Q: What does PBE0-D3(BJ)//ωB97X-D3(BJ) give for the gas-phase dissociation SnMe3(OH) → SnMe2(OH) + CH3 (remark: not checked against measurements)?
A: The bond dissociation energy D_0 is 2.83 eV.

Task: estimate the r2SCAN+rVV10 on rescaled rev-vdW-DF2 geometries result for Sn substituting for one Ni atom at a depth of 1.7 Å in Ni/Si-terminated NiSi(111) (Sn relaxes to an off-site position, axes chosen so that b < a < c) (remark: the same calculation in rev-vdW-DF2 missed its lab check on pure metals; metastable, as the impurity lies over 1 eV lower away from the site).
Answer: substitution energy (Sn taken from solid α-Sn, Ni returned to ferromagnetic solid Ni) 2.85 eV

Q: What does r2SCAN give for a gold interstitial defect (Au_{i}) in monoclinic HfO2 (space group P2_1/c, No. 14) (M_tot = 0 μ_B at q = +1, M_tot = 1 μ_B at q = 0) (remark: one charge is never the lowest (negative U); such barriers missed their lab check, and real ones can be far lower)?
A: The Marcus activation energy for electron capture by the defect in charge state +1 is 0.02 eV.

Q: What does BEEF-vdW on rescaled rev-vdW-DF2 geometries give for one silver atom incorporated on the silicon sublattice in the outermost plane of the silicon-terminated (10-12) face of TaSi2 (remark: the same calculation in rev-vdW-DF2 missed its lab check on pure metals)?
A: The formation energy of substitutional Ag on the Si site (referenced to the elemental solids) is 1.40 eV and the energy change on moving the impurity to this site from an equivalent site 4.2 Å below the surface is -1.15 eV.

Task: estimate the r2SCAN+rVV10 result for rutile TiO2 with 1 Ga for Ti and 1 Sb for Ti in 8 formula units (lowest arrangement found, stress-free, space group Imm2) (remark: not checked against measurements).
Answer: average bond length at the Ti sites 1.952 Å, smallest nearest-neighbor distance around Ti 1.861 Å, Ti-site ECoN 5.9, maximum displacement of titanium atoms from their ideal sites 0.13 Å, average bond length at the Sb sites 1.978 Å and smallest nearest-neighbor distance around Sb 1.974 Å

Q: What does HSE06 give for interstitial C in alpha-SnO (space group P4/nmm) (remark: this charge state isn't settled)?
A: The closest carbon–oxygen distance, charge state +2 is 1.28 Å and the closest carbon–tin distance, charge state -2 is 2.04 Å.

Task: estimate the r2SCAN result for an O atom (bonded to 2 In and 1 Ga at 1.86 to 2.08 Å) in melt-quenched amorphous InGaZnO4 (quench rate 3 K/ps) (undefected host, quenched structure no. 7) (remark: such values missed their lab check; a learned potential made the glass).
Answer: nuclear quadrupole coupling constant C_Q of ¹⁷O 4.72 MHz and EFG asymmetry parameter η 0.15

Task: estimate the r2SCAN on r2SCAN+rVV10 geometries result for an O atom (in Cl3GaHHfO2; bonded to Ga and Hf) of the adsorbed product of the step Ga-O-H* + HfCl4 → Ga-O-HfCl3* + HCl (earlier: GaMe3 binds at O-H and loses Me as CH4, then H2O replaces the grafted group's Me with OH, releasing CH4 (twice)) on hydroxylated α-cristobalite SiO2(101) (single silanols, 4.9 OH/nm²) (adsorbate coverage of 0.61 per nm²) (remark: the product may have lower forms).
Answer: initial-state Bader charge of O (no core hole) -1.23 e, atoms-in-molecules (AIM) charge on O with the core vacancy present and its charge counted -0.72 e and increase in the adsorbate's Bader electron population with the core hole (an overestimate of the charge transfer) 0.15

Task: estimate the harmonic transition-state theory on rev-vdW-DF2 result for the reaction MoCl5* → MoCl4* + Cl* on Mo(110) precovered with 5.3 NH per nm² (1.12 nm² cell) (remark: this method missed its lab check on clean surfaces' barriers; the layer rearranges into a higher form than its reference, and a lower one may exist; may be too fast, as any rise to the separated fragments isn't counted; further bonds break past the saddle).
Answer: log10 of the reactive uptake coefficient at 300 °C, excluding site blocking by the layer 0.0

Q: What does r2SCAN ΔSCF on r2SCAN+rVV10 geometries give for a Cl atom (bonded to 3 Ru of the surface) of the adsorbed product of the step MoO2Cl2 → MoO2Cl* + Cl* on Ru(0001)-(2×2) with 0.25 ML of O in hcp sites (adsorbate coverage of 0.99 per nm²) (remark: its lab check passed, but had no case like this; the product may have lower forms)?
A: The Cl 2p3/2 binding energy (referenced to the Fermi level, calibrated to one measured line) is 198.54 eV.

Q: What does r2SCAN-D4//ωB97X-D3(BJ) give for OH⁺ formation from gas-phase HOBr (e⁻ + HOBr → OH⁺ + Br + 2e⁻) (remark: not checked against measurements)?
A: The thermochemical threshold at 0 K is 15.04 eV.

Task: estimate the r2SCAN+rVV10 with HSE06 band edges result for a palladium substitutional on molybdenum (PdMo) in 2H-MoS2 (space group P6_3/mmc, No. 194) (remark: less sure for a partly filled d or f shell; a charge may not be stable; a lower state may be missing).
Answer: (-2/-1) double acceptor level above the valence band 1.33 eV and (-2/-1) double acceptor level below the conduction band 0.15 eV

Task: estimate the r2SCAN result for a nitrogen–hydrogen defect pair (N_{O}–H_{i}) in rutile GeO2 (space group P4_2/mnm, No. 136) (lowest-energy structure taken separately for each charge) (remark: the supercell may bias an open shell's anisotropy; not checked against measurements).
Answer: lowest principal value of the force dipole tensor at defect charge q = +1, Fermi level at the top of the valence band (positive when it dilates the crystal) 1.1 eV, intermediate principal value of the elastic dipole tensor (positive = expansive) for charge state +1, Fermi level at the VBM 8.6 eV and maximum eigenvalue of the elastic dipole tensor P_ij for q = +1 and E_F = E_VBM (positive = expansive) 13.9 eV

Q: What does rev-vdW-DF2//r2SCAN+rVV10 give for the etch step (*Si)SiCl3 + HCl(g) → *SiH + SiCl4(g) (HCl breaking the last Si-Si back bond; once the site has reacted with 2 HCl) on Si(100)(2×1)-H, one H atop each dimer atom (surface area of 1.18 nm² per cell) (remark: not checked against measurements)?
A: The ΔE_ads before reaction (negative if bound) is -0.17 eV.

Q: What does RPBE give for substitutional Ni on the Al site at the NiAl(110)/Ru(0001) coincidence interface (antisite density one per 0.93 nm², 8:15 coincidence cell, 30° rotation, Ru strained by -0.2% and -2.2%) (remark: the same calculation in r2SCAN missed its lab check; an idealized interface, with no sites tried inside the Ru; the conductor would break within itself first)?
A: The work-of-separation change per antisite atom, Rice–Wang, NiAl fracture surface (embrittling if negative) is 0.21 eV.

Task: estimate the r2SCAN result for a Zn atom (bonded to 4 O; to 5 O without the defect; 2.42 Å from the defect) at an O vacancy (charge +2; the missing O was bonded to 1 In and 3 Zn; nearest metals Zn at 1.8 Å, Zn at 2.4 Å, Zn at 2.5 Å, Zn at 2.9 Å and In at 3.2 Å) in a-In–Ga–Zn–O with cation ratio In:Ga:Zn = 5:1:6 (remark: not checked against measurements; a learned potential made the glass; without the cell's charged background, about 0.2 eV higher per unit of positive charge; with the core hole its sign may differ).
Answer: initial-state Zn 1s core-level binding energy shift relative to the Zn average in the defect-free film 0.12 eV and Zn 1s BE shift (initial state only, same atom, defective minus pristine) -0.10 eV

Q: What does ωB97M-V/SMD//B3LYP-D4 give for the aqueous cleavage of the Si-Si bond of Si(OH)F2-SiH3 (a cluster model of silicon) by OH⁻ (3 further explicit waters, etchant at 1 mol/L, an alternative to the lowest path found, associative path) (remark: this method missed its lab check)?
A: The activation free energy at 25 °C (largest rise from the reactants or any earlier minimum) is 50.5 kJ/mol.

Task: estimate the ωB97M-V/SMD//B3LYP-D4 result for Si–N bond rupture upon H2SO4 attack on the silicon nitride model compound Si(OH)3-NH2 in aqueous media (1 M pre-complexed etchant, +3 explicit H2O, associative route) (remark: this method missed its lab check).
Answer: free energy of the pre-reaction complex with respect to the isolated reactants at 25 °C -13.7 kJ/mol, Gibbs energy of the addition intermediate at 25 °C measured from the isolated reactants -34.9 kJ/mol, free energy of the second transition state (Si–N bond breaking and 2 hydrogen transfers) with respect to the isolated reactants at 25 °C -8.0 kJ/mol and relative Gibbs energy of the post-reaction complex (25 °C, separated reactants as zero) -81.9 kJ/mol

Q: What does r2SCAN+rVV10 give for an O atom (in C6O6W; bonded to C; 5.4 Å above the adsorbate-free surface's top heavy atom) of reacted W(CO)6 (inserted into a surface Si-N bond) on amorphous Si3N4 with NH2 and NH surface densities of 4.3 and 4.3 nm⁻², respectively (adsorbate coverage of 0.86 per nm²) (remark: one small patch, and a learned potential made the glass; the surface is metastable, as it has a lower form; other products may be lower)?
A: The bond distance R(O–C) is 1.15 Å.

Task: estimate the HSE06 result for interstitial O atom in the vicinity of the a-HfO2/a-In3GaZn2O8 interface (0.9 Å into the amorphous HfO2 from interface 1, bonded to 2 Hf + 1 O at charge +1, bonded to 1 Hf + 1 In + 1 Zn at charge -2) (remark: one site in one model; this method missed its lab check).
Answer: effective electron correlation energy, U_eff, of the defect in charge state 0 0.87 eV and effective electron correlation energy, U_eff, of the defect in charge state -1 -0.77 eV

Task: estimate the HISS result for an O vacancy with added H near the interface of amorphous Al2O3 on bixbyite In2O3(001) (4.7 Å into the bixbyite In2O3 from interface 1) (remark: one site in one model; shallow levels aren't counted; the passivant doesn't stay bonded at the defect; its depth differs with its charge).
Answer: q_stable (E_F = E_VBM of bixbyite In2O3) 3 e and q_stable (E_F = E_CBM of bixbyite In2O3) 1 e

Q: What does r2SCAN+rVV10 give for non-polar orthorhombic (Pbcn) Hf0.5Zr0.5O2 with Gd on 3.12% of the cation sites and F on 1.56% of the anion sites (stress-free, one quasi-random Zr16Hf15GdO63F cell)?
A: The effective coordination of O atoms is 2.9, the d_mean(O), bond length is 2.090 Å, the effective coordination of F atoms is 3.0 and the d_mean(F), bond length is 2.207 Å.

Task: estimate the rev-vdW-DF2 on r2SCAN+rVV10 geometries result for one NH3 molecule in organosilicate glass (SiCOH) with CH3/Si = 1 (Si22C22O33H66 model) (site of lowest insertion energy in one supercell, nearest atom of the unperturbed glass 2.51 Å from its center, tightest contact H–O 2.35 Å) (remark: not checked against measurements; the glass is a bond-switching model).
Answer: solution energy (relative to the free gas, negative if bound) -0.44 eV

Q: What does optB88-vdW//rev-vdW-DF2 give for Al(CH3CH(CH2)CH3)3* + TiCl4* → Al(CH3CH(CH2)CH3)3Cl* + TiCl3* on the Al-terminated Al3Ti(110) surface (remark: the same calculation in rev-vdW-DF2 missed its lab check; the saddle is only one stage's, and another may be higher; DFT didn't follow the whole path)?
A: The activation energy E_a (reference: reactants adsorbed separately) is 1.20 eV.

Q: What does PBEsol give for nickel diffusing interstitially in 4H-SiC (space group P6_3mc, No. 186) (path: the lowest for long-range travel within one plane, charge 0) (remark: not checked against measurements)?
A: The migration barrier E_m is 1.82 eV, the migration volume ΔV_m = ∂E_m/∂P is 4.7 Å³, the strain derivative of the migration barrier for biaxial strain in the (001) plane (tensile positive) is -46 meV/%, the (∂E_m/∂ε)_min over orientations, uniaxial stress along [100], tension positive is -65 meV/% and the max. dE_m/dε over orientations (uniaxial stress ∥ [100], tensile ε > 0) is 6 meV/%.

Q: What does RPBE give for CaF2-type CoSi2?
A: The a-axis lattice constant is 5.3908 Å.
In experiments on it, a = 5.367 Å (CaF2 type (C1), X-ray diffraction).

Task: estimate the ωB97M(2) with measured sublimation enthalpies and rev-vdW-DF2's formation energy of the solid result for the reaction Co(acac)2(g) + AlI3(g) → CoAl(s) + 2 CH3CHCH2(g) + 11/3 CO(g) + 3/2 I2(g) + 1/3 CH4(g) + 1/3 H2O(g) (acac: acetylacetonate) (remark: the same calculation in ωB97M-V missed its lab check).
Answer: change in enthalpy on reaction, ΔH, at 298 K 5.05 eV

Q: What does HSE06 give for a tin–vacancy defect pair (SnZn–VZn) in wurtzite ZnO (charge +1, spin 1/2, about C1 symmetry, nucleus: Zn with 4 O at 1.94 to 2.00 Å, 2.0 Å from the atom with the most spin) (remark: the isotropic part lacks core polarization)?
A: The smallest-magnitude principal value of the ⁶⁷Zn hyperfine tensor is -17.7 MHz, the ⁶⁷Zn HFC tensor eigenvalue of intermediate magnitude is -18.6 MHz and the ⁶⁷Zn HFC tensor eigenvalue of greatest magnitude is -23.8 MHz.

Task: estimate the rev-vdW-DF2//r2SCAN+rVV10 result for MoCl5 adsorbed on clean Cu(111) (A = 0.88 nm² per cell) (remark: this method missed its lab check on desorption).
Answer: molecular ΔE_ads (negative for binding) -2.63 eV

Q: What does r2SCAN give for an O atom (bonded to 2 In and 1 Ga; 2.56 Å from the defect) at an O vacancy holding one H (charge -1; as H on metal; the missing O was bonded to 3 In; nearest metals In at 1.8 Å, In at 1.9 Å, In at 2.1 Å, Ga at 3.5 Å and In at 3.7 Å) in a-In–Ga–Zn–O with cation ratio In:Ga:Zn = 3:1:1 (remark: such values missed their lab check; a learned potential made the glass; it may ionize in a larger cell; metals trap two of the electrons, and in HSE06 such forms are almost never as stable as charge +1)?
A: The nuclear quadrupole coupling constant C_Q of ¹⁷O is 5.31 MHz and the EFG asymmetry parameter η is 0.64.

Task: estimate the PBE0-D3(BJ)/SMD//B3LYP-D4 result for the breaking of the Si-C bond in a cluster model of SiC or SiCO, Si(OH)3-CH(SiH3)2, through acid hydrolysis with H3O⁺ in water (3 extra explicit H2O, [etchant] = 1 M, dissociative mechanism) (remark: this method missed its lab check; the change with temperature is unreliable; probably too high, as the hydronium must stay beside the bond).
Answer: log₁₀(k_TST/s⁻¹) per bond (80 °C, [etchant] = 1 M) -13.7 and log₁₀(k_TST/s⁻¹) per bond (160 °C, [etchant] = 1 M) -10.7

Task: estimate the ωB97M-V without VV10//ωB97X-D3(BJ) result for gaseous GeCl (name: chlorogermylidyne radical) (remark: not checked against measurements).
Answer: orientationally averaged static electronic polarizability 7.53 Å³